Simulation summary

HSE predicts that a P atom occupying an O lattice site in ferroelectric lithium tantalate has a distance from the P atom to its nearest neighbour, Li (charge -1) of 2.22 Å and a displacement of the P atom from the lattice site (charge -1) of 0.48 Å.

HSE gives Ta on Al's site in alpha-AlF3 [R-3c] a distance from the Ta atom to its nearest neighbour, F (charge -1) of 1.90 Å, a displacement of the Ta atom from the lattice site (charge -1) of 0.59 Å, a distance from the Ta atom to its nearest neighbour, F (charge -2) of 1.98 Å and a displacement of the Ta atom from the lattice site (charge -2) of 0.60 Å.

HSE06 + transition-state theory with r²SCAN prefactors predicts that H_i in amorphous InGaZnO4 generated with a cooling rate of 270 K/ps (168-atom model no. 6) (remark: a learned potential made the glass; the activation energy is too high, to judge by measurements) has a log10 of the defect's diffusivity in cm²/s (charge +1, at 100 °C) of -19.5, a log10 of the defect's diffusivity in cm²/s (charge +1, at 200 °C) of -15.8, a log10 of the defect's diffusivity in cm²/s (charge +1, at 300 °C) of -13.4 and a log10 of the defect's diffusivity in cm²/s (charge +1, at 400 °C) of -11.7.

RPBE//rev-vdW-DF2 predicts that the CH3C + O → CH2C + OH reaction with all species adsorbed on Ru(0001) has an activation barrier from the separately adsorbed reactants of 1.71 eV.

HSE06 ΔSCF on r²SCAN+rVV10 geometries gives a surface F atom (bonded to Al, and to Si of the adsorbate; 0.1 Å below the adsorbate-free surface's top heavy atom) beside reacted SiF4 (split into F3Si (on Al, F and O) and F (on Al)) on amorphous Al2O3 bearing 7.2 fluorine atoms per square nanometer (areal coverage of 0.90 per square nanometer) (remark: its lab check passed, but had no case like this; one small patch, and a learned potential made the glass; the surface is metastable, as it has a lower form; other products may be lower) a core-level F 1s binding energy (from the vacuum level of the adsorbate-free surface, calibrated to one measured line) of 693.15 eV.

transition-state theory on ωB97M-V//PBE0-D3(BJ) predicts that the gas-phase reaction V(NEt2)4 → V(NHEt)(NEt2)3 + C2H4 (remark: not checked against measurements) has a log10 of the high-pressure rate constant in s⁻¹ (200 °C) of -16.7, a log10 of the high-pressure rate constant in s⁻¹ (300 °C) of -11.5 and a log10 of the high-pressure rate constant in s⁻¹ (400 °C) of -7.8.

optB88-vdW on rev-vdW-DF2 geometries gives an ordered monolayer of the thiol C12H23F3S (R-SH → RS* + H*, R = 12,12,12-trifluorododecyl, H* on a surface anion) on unfunctionalized Cu2O(111) (2.15 molecules per square nanometre, with 2 in the computational cell) (remark: this kind of calculation missed its lab check; such changes were mostly too negative; a non-stoichiometric surface may be more stable; includes a rearrangement of the surface) a change in work function on coating (the step in the vacuum level, with no band bending) of -0.43 eV.

scalar-relativistic CCSD(T) predicts that an isolated pair of neutral Br and Tc atoms (lowest electronic state found, relative to the separate atoms) (remark: not checked against measurements) has an interaction energy (1 Å apart) of 181.7 eV, an interaction energy (1.1 Å apart) of 116.0 eV, an interaction energy (1.2 Å apart) of 73.64 eV, an interaction energy (1.3 Å apart) of 46.76 eV, an interaction energy (1.4 Å apart) of 29.61 eV and an interaction energy (1.5 Å apart) of 18.54 eV.

r²SCAN gives tantalum nitride [Fm-3m, no. 225] (under (001)[110] shear, all other stress components relaxed) (remark: in r2SCAN the structure is unstable, or nearly so, even before it's strained) a true shear stress (at 16.6% shear strain) of 7.70 GPa, a true shear stress (at 17.5% shear strain) of 7.81 GPa, a true shear stress (at 21% shear strain) of 9.59 GPa, a true shear stress (at 24.5% shear strain) of 12.6 GPa, a true shear stress (at 28% shear strain) of 16.1 GPa and a true shear stress (at 31.5% shear strain) of 19.5 GPa.

RPBE//rev-vdW-DF2 gives the elementary step CH2CC* → CHCC* + H* over the silicon-terminated (021) facet of C49-phase TiSi2 (axis convention a < c < b) an activation barrier from the adsorbed reactant of 1.00 eV.

r²SCAN predicts that sphalerite-type Al0.67Sc0.33N with Y occupying 4.17% of the cation sublattice (cell and ions relaxed to zero stress, single Al30Sc16Y2N48 SQS cell) (remark: the same calculation in HSE06 missed its lab check) has a calculated band gap (counting any defect levels) of 3.1 eV.

r²SCAN predicts that ZnO (P63mc) with Al on 2.08% of the Zn sites (8.8×10²⁰ cm⁻³) (periodic array of neutral dopants, at the undoped r2SCAN lattice, no spin-orbit coupling) (remark: the same calculation in HSE06 missed its lab check) has a rise of the absorption edge (undoped host with as many electrons in rigid bands) of 1.176 eV, an optical effective mass (undoped host with as many electrons in rigid bands) of 0.437 m_e and a unscreened plasma energy (undoped host with as many electrons in rigid bands) of 1.67 eV.

r²SCAN+rVV10 predicts that a rocksalt (RS) Al0.67Sc0.33N supercell with 6.25 substitutional Mg atoms per 100 cation sites and 2.08 compensating vacancies per 100 N sites (cell and ions relaxed to zero stress, single Al29Sc16Mg3N47 SQS cell) has an effective coordination number of Al of 5.7, a mean bond length of Al of 2.062 Å, an effective coordination number of Sc of 5.8, a mean bond length of Sc of 2.165 Å, an effective coordination number of Mg of 5.5 and a mean bond length of Mg of 2.151 Å.

ωB97M(2) with measured sublimation enthalpies gives the reaction AlH3(N(CH3)3)(g) + IrF6(g) → Ir(s) + AlF3(g) + N(CH3)3(g) + 3 HF(g) (remark: the same calculation in ωB97M-V missed its lab check) a reaction enthalpy at 298 K of -10.71 eV.

RPBE//rev-vdW-DF2 predicts that the reaction SiH3OC(CF3)(CHC(CF3)(O))* → hfac* + SiH3* on Cu(111) (hfac: hexafluoroacetylacetonate) (remark: it probably has a faster way to split; the reactant is unbound in this method, so this means little; the top lies below the separated reactants or products) has an activation barrier from the adsorbed reactant of -0.15 eV.

B2GP-PLYP-D3(BJ)//ωB97X-D3(BJ) gives the gas-phase dissociation HONO → N(OH) + O (parent molecule: nitrous acid) (remark: not checked against measurements) a bond dissociation energy at 0 K of 5.30 eV.